First-principles data

| formula | space group | system | method | remark | result |
|---|---|---|---|---|---|
| NiPtCo₂Fe₄ | P4/mmm | - | OFR2 | - | density of states within about 0.4 eV of the Fermi level 0.969 states/eV per atom; spin polarisation near the Fermi level -47.98 %; largest spin moment on one atom 2.692 μB |
| CdAs₄ | P2₁/c | Pb substituting for As (4-fold site), 1 in 24 | DFT-HSE06 | - | density of states within about 0.4 eV of the Fermi level 0.091 states/eV per atom |
| ReUO₆ | P4/mmm | - | DFT-HSE06 | - | density of states within about 0.4 eV of the Fermi level 0.338 states/eV per atom |
| Ag₂V₃ | I4/mmm | - | DFT-HSE06 | - | density of states within about 0.4 eV of the Fermi level 0.568 states/eV per atom |
| Pd₆ZrSc | P4/mmm | Hf substituting for Zr, 1 in 4 | DFT-PBEsol | doubtful | density of states within about 0.4 eV of the Fermi level 0.378 states/eV per atom |
| NbPdSi | Pnma | V substituting for Nb, 25% V | optB88-vdW | - | density of states within about 0.4 eV of the Fermi level 0.637 states/eV per atom |
| Al₄Ga₃MgSr₂ | C222 | - | r²SCAN+D3(BJ) | - | density of states within about 0.4 eV of the Fermi level 0.234 states/eV per atom |
| Ni₂La₃N₃SbP | Cmcm | - | DFT-r2SCAN | - | density of states within about 0.4 eV of the Fermi level 0.315 states/eV per atom; energy of mixing from La3Ni2N3P2 and La3Ni2N3Sb2 in the I4/mmm structure 12.80 meV/atom |
| Pd₄Ti | I4/m | - | DFT-PBEsol | - | density of states within about 0.4 eV of the Fermi level 0.887 states/eV per atom |
| Zr₃Hf₂YN₆ | P-1 | neutral N self-interstitial, 36-atom cell | DFT-r2SCAN | - | density of states within about 0.4 eV of the Fermi level 0.254 states/eV per atom |
| tetragonal CuSrO₂ | - | Mg substituting for Sr, 1 in 8 | DFT-r2SCAN | - | density of states within about 0.4 eV of the Fermi level 0.194 states/eV per atom |
| C54 TiGe2 | Fddd | - | DFT-r2SCAN | - | density of states within about 0.4 eV of the Fermi level 0.349 states/eV per atom |
| Cu₁₆RuCo | C2/m | - | DFT-PBEsol | - | density of states within about 0.4 eV of the Fermi level 0.683 states/eV per atom; spin polarisation near the Fermi level -29.67 %; highest zone-centre vibration of the computed cell 272.0 cm⁻¹; largest spin moment on one atom 1.373 μB; energy of mixing from CoCu8 and RuCu8 in the I4/mmm structure -1.087 meV/atom |
| CuCo₆Ti₅ | Immm | - | DFT-PBEsol | - | density of states within about 0.4 eV of the Fermi level 0.917 states/eV per atom; shear modulus (Hill average) 51.43 GPa; Young's modulus (Hill average) 142.1 GPa; Poisson's ratio (Hill average) 0.382; longitudinal speed of sound in a polycrystal 6.015 km/s; transverse speed of sound in a polycrystal 2.630 km/s |
| YMg₁₅ | P-6m2 | Cd substituting for Mg (site 1 of 5), 1 in 45 | DFT-r2SCAN | - | density of states within about 0.4 eV of the Fermi level 0.442 states/eV per atom |
| AlB2-type scandium diboride | - | - | SG4 | - | density of states within about 0.4 eV of the Fermi level 0.294 states/eV per atom |